{"formula": "CsGeTaS5", "sg": "P-1, triclinic", "case": "+1.2% isotropic strain within the (001) plane", "xc": "DFT-HSE06", "calculated lowest direct bandgap [eV]": 1.958}
{"formula": "AlCd2CuTe4", "sg": "I-42m, tetragonal", "xc": "DFT (LDA)", "heat of formation [eV atom⁻¹]": -0.32}
{"formula": "AlAgSiTe4", "sg": "I-4, tetragonal", "xc": "DFT-HSE06", "heat of formation [eV atom⁻¹]": -0.33}
{"formula": "Zn6TiY5", "sg": "Immm, orthorhombic", "xc": "PET-MAD-S 1.6 (machine-learned potential)", "wavenumber of the lowest-lying optical phonon at the Brillouin zone centre (negative if imaginary) [1/cm]": 30.73}
{"formula": "In2Ir2Ca", "sg": "I4/mmm, tetragonal", "case": "+3% axial strain in the [001] direction", "xc": "SevenNet-0 (machine-learned potential)", "average volume per atom [Å^3/atom]": 22.2}
{"formula": "In2Au3Ag3", "sg": "C2, monoclinic", "case": "+2% isotropic strain within the (001) plane", "xc": "DFT-r2SCAN", "avg. in-plane stress (+ = tension) [GPa]": 1.386}
{"formula": "TaFe4Au", "sg": "F-43m", "xc": "DFT-HSE06", "remark": "doubtful", "heat of formation [eV atom⁻¹]": -0.01}
{"formula": "AuSrS2", "sg": "R-3m, rhombohedral", "xc": "DFT-HSE06", "remark": "doubtful: the cell's symmetry or starting geometry may have kept it from a lower structure", "elastic constant C44 [GPa]": -2.05}
{"formula": "tetragonal IrTi", "case": "-0.8% axial strain in the [001] direction", "xc": "PET-OMat-S (machine-learned potential)", "strain energy [meV atom⁻¹]": 0.627, "stress along the uniaxial loading direction (positive for tension) [GPa]": -1.678}
{"formula": "NaICl2", "sg": "P63/mmc", "xc": "DFT-HSE06", "calculated band gap [eV]": 2.66}
{"formula": "Al2Cd2S4Se", "sg": "P-3m1, trigonal", "xc": "MS-PBEl", "calculated band gap [eV]": 0.80}
{"formula": "COTe", "sg": "R3m", "case": "at 2 GPa", "xc": "HSE06+D3", "calculated lowest direct bandgap [eV]": 3.620, "m_h* (harmonic average over directions) [m₀]": 1.133}
{"formula": "Zr2Ir3CuSi4", "sg": "P-4m2", "case": "+2% biaxial strain in the (001) plane", "xc": "optPBE-vdW", "remark": "doubtful", "strain energy [meV atom⁻¹]": 3.708}
{"formula": "ScMn2Al4", "sg": "I4/mmm", "case": "on the lattice of ScMn2Ga4", "xc": "MACE-MPA-0 (machine-learned potential)", "compression modulus [GPa]": 79}
{"formula": "In2Au4SbBi", "sg": "Cmme, orthorhombic", "xc": "DFT-PBEsol", "total energy with respect to the Fmmm-ordered phase [meV atom⁻¹]": 8.316}
{"formula": "NiVSi", "sg": "P63/mmc, hexagonal", "xc": "rSCAN", "remark": "doubtful: it includes the strain energy of another functional's geometry", "heat of formation [eV atom⁻¹]": -0.50}
{"formula": "Cu3V4InO12", "sg": "Im-3, cubic", "xc": "PET-OMat-S (machine-learned potential)", "remark": "without LO-TO splitting", "highest Γ-point phonon frequency [1/cm]": 676}
{"formula": "Sn2Pb3SSe4", "sg": "R3m, rhombohedral", "case": "-1.5% isotropic strain within the (0001) plane", "xc": "DFT-r2SCAN", "strain component in the direction normal to (0001) [%]": 1.518}
{"formula": "ordered Ga0.75Al0.25P0.75As0.25", "sg": "Pmm2, orthorhombic", "xc": "GFN1-xTB (tight binding)", "Debye temperature Θ_D from the average sound velocity [K]": 363.6}
{"formula": "Pt4MnNb5", "sg": "P4/mmm, tetragonal", "case": "keeping the Nb5MnRh4 lattice", "xc": "DFT-r2SCAN", "average nearest-neighbor distance ⟨d_NN⟩ [Å]": 2.722, "mean distance between the platinum site and the 12 closest atoms [Å]": 2.833}
{"formula": "HfLa", "sg": "Pm-3m, cubic", "xc": "PET-MAD-S 1.6 (machine-learned potential)", "elastic constant C11 [GPa]": 37.15, "elastic constant C12 [GPa]": 57.07, "elastic constant C44 [GPa]": 37.18}
{"formula": "PdPt2Ni2Ru", "sg": "P4/mmm, tetragonal", "case": "-2% isotropic strain within the (001) plane", "xc": "PET-OMat-S (machine-learned potential)", "strain energy [meV atom⁻¹]": 9.471, "avg. in-plane stress (+ = tension) [GPa]": -5.846}
{"formula": "FeRh4ZnPb2", "sg": "P4/mmm", "xc": "MACE-MPA-0 (machine-learned potential)", "wavenumber of the lowest-lying optical phonon at the Brillouin zone centre (negative if imaginary) [1/cm]": 72.24}
{"formula": "GaCu2Ag", "sg": "P4/mmm", "case": "on the lattice of AuCu2Ag", "xc": "PET-OMat-S (machine-learned potential)", "compression modulus [GPa]": 86}